Calculations on C₁₈H₆F₁₈N₂ [#2] with r²SCAN+rVV10 yield an avg. Bader charge (C) of 0.77 e, an avg. Bader charge (H) of 0.11 e, an avg. Bader charge (N) of -1.28 e and an avg. Bader charge (F) of -0.66 e. With r2SCAN, we obtain for SrCa₃Ga₂ [#26] an unscreened free-carrier plasma energy ħω_p of 1.70 eV, a minimum Drude plasma frequency over polarization directions of 1.18 eV, a position of the lowest plasmon resonance of 10.66 eV, a Q_LSP (−ε′/ε″) at 633 nm of 0.18, an absorptance averaged over the solar spectrum in the opaque limit of 46 % and a daylight transmission at 10 nm thickness of 30 %. Calculations on C11H9Cl2N3O5 [P-1] with r²SCAN+rVV10 yield a theoretical minimum direct band gap of 2.52 eV. With r2SCAN, we obtain for V2Ni [Fmmm] an avg. Bader charge (V) of 0.39 e and an avg. Bader charge (Ni) of -0.78 e. Calculations on Sc₂GaP [#63] with r2SCAN yield a modulus of rigidity of 51.7 GPa, a Young's modulus of 130 GPa, a Poisson's ratio ν of 0.26, a mass density of 4.07 g/cm³, a bulk modulus B of 88.1 GPa and an elastic anisotropy index Aᵁ of 0.93. Calculations on Hf₂Fe₁₂P₇ [#174] with r2SCAN yield an average Bader volume of Hf of 12.5 Å^3, an average Bader volume of Fe of 10.1 Å^3 and an average Bader volume of P of 14.0 Å^3. Calculations on Sc₂Pt₆B [#166] with r2SCAN yield a DOS(EF) (with SOC) of 0.35 per eV per atom and a cohesive energy per atom with spin-orbit coupling (SOC) of 5.99 eV atom⁻¹. Calculations on Cs₂TlLaO₄ [#82] with r²SCAN+rVV10 yield an avg. Bader charge (Cs) of 0.82 e, an avg. Bader charge (Tl) of 1.40 e, an avg. Bader charge (La) of 2.02 e and an avg. Bader charge (O) of -1.27 e.